DFT results

[r2SCAN+rVV10] ScNi (space group Pm-3m): ρ_calc = 5.58 g/cc, E_compound − E_competing phases = -49 meV per atom, E_coh per atom = 5.02 eV/atom, electronic DOS g(E_F) = 0.65 per eV per atom
[Boltzmann equation in r2SCAN] MoSi2 (space group Cccm) (remark: without scattering by electrons): lattice thermal conductivity anisotropy ratio κ_max/κ_min at 300 K (BTE, r2SCAN) = 1.38, minimum principal component of κ_ph(300 K) from the BTE at the r²SCAN level = 19.60 W/m·K, Tr(κ_L)/3 (r2SCAN, T = 300 K) = 23.5 W/m·K; vs experiment: MoSi2 (I4/mmm): thermal conductivity = 48.5 W/(m K) (293 K)
[r2SCAN, quasi-harmonic to first order] CuGe6Ni3 (space group I4/mmm): r2SCAN-calculated average linear thermal expansivity at T = 300 K = 17.4 10⁻⁶/K, average linear thermal expansion coefficient from 300 to 1000 K calculated with r2SCAN = 18.2 10⁻⁶/K, thermodynamic Gruneisen parameter γ_th at T = 300 K from the r2SCAN meta-GGA = 2.27, (∂P/∂T)_V at 300 K (r2SCAN) = 6.12 MPa/K
[vdW-DF-cx] HfSe2Te (space group P21/m): net spin moment = 0.0 μB/atom
[r2SCAN meta-GGA] CdHfS3 (space group R-3): ρ_calc = 5.84 g/cc, E_compound − E_competing phases = 52 meV per atom, E_coh per atom = 4.61 eV/atom
[r2SCAN, from the Fermi surface] GaHo6Ni2 (space group Immm): ⟨ω_p⟩ = 1.82 eV
[phonons at Γ and the response to a field (r2SCAN)] Cu2HgS2SiTe2 (space group C2): ε_s (AMSET input) = 15.4, effective phonon energy for polar optical scattering = 16 meV
[r2SCAN+rVV10] Cs4I2Te (space group Cmmm): G = 3 GPa, modulus of elasticity = 7 GPa